First-principles data

Compound & Case & Functional & Remark & Result \\
\hline
amorphous SiO$_{2}$ with 4.1 OH/nm² & reaction O-H* + Mo(cht)(CO)3 → O-Mo(CO)3(cht·H)* (Mo(cht)(CO)3 = tricarbonyl(cycloheptatriene)molybdenum) at a full inhibitor layer of acetic acid (bound by AcOH + OH* → C2H3O2* + H2O; 3.4 per nm²), less one molecule per cell,, lateral cell area: 1.45 nm² & optB88-vdW//r2SCAN+rVV10 & not checked against measurements; one patch of a glass that a learned potential made; the slab has a lower form & E$_{TS}$ relative to the separated reactants 0.15 eV; transition-state energy relative to the adsorbed state 1.15 eV; shift of the transition-state energy by the inhibitor, inhibited less uninhibited surface, each at its best site 0.40 eV; E(adsorbed products) − E(separated reactants) -0.70 eV \\
non-crystalline Si$_{3}$N$_{4}$ with 4.3 surface NH$_{2}$ and 4.3 surface NH per square nanometer & reaction [C5H9O2]* + Ru(EtCp)2 → EtCp* + [C5H9O2]Ru(EtCp) (Ru(EtCp)2 = bis(ethylcyclopentadienyl)ruthenium) at a full inhibitor layer of pivalic acid (bound by tBuCOOH + NH2* → C5H9O2* + NH3; 3.4 per nm²), lateral cell area: 1.16 nm² & ωB97M-V//r2SCAN+rVV10 & not checked against measurements; from a constrained structure, not a true saddle; its edge-sharing tetrahedra may be unusually reactive; one patch of a glass that a learned potential made; other bonds change too; the slab has a lower form & E$_{TS}$ relative to the separated reactants 8.72 eV; transition-state energy relative to the adsorbed state 9.46 eV \\
bare Ru(0001) & reaction Hf(NEtMe)4 → C12H31HfN4* + H* (by C-H scission; Hf(NEtMe)4 = tetrakis(ethylmethylamido)hafnium) at a full inhibitor layer of ethanol (bound by EtOH → C2H5O* + ½ H2; 5.7 per nm²), less one molecule per cell,, 1.57 nm² cell & rev-vdW-DF2//r2SCAN+rVV10 & not checked against measurements & E$_{TS}$ relative to the separated reactants 0.42 eV; transition-state energy relative to the adsorbed state 1.06 eV; shift of the transition-state energy by the inhibitor, inhibited less uninhibited surface, each at its best site 3.12 eV; E(adsorbed products) − E(separated reactants) -0.28 eV \\
clean (110) surface of tungsten & reaction Mo(NtBu)2(NMe2)2 → Mo(NtBu)2(NMe2)* + NMe2* (Mo(NtBu)2(NMe2)2 = bis(tert-butylimido)bis(dimethylamido)molybdenum) at a full inhibitor layer of (dimethylamino)trimethylsilane (bound by SiMe3(NMe2) → SiC5H14N* + ½ H2; 2.0 per nm²), lateral cell area: 1.48 nm² & rev-vdW-DF2//r2SCAN+rVV10 & not checked against measurements; an unconfirmed saddle; the inhibitors move aside, over an unknown barrier & E$_{TS}$ relative to the separated reactants 2.10 eV; shift of the transition-state energy by the inhibitor, inhibited less uninhibited surface, each at its best site 6.85 eV \\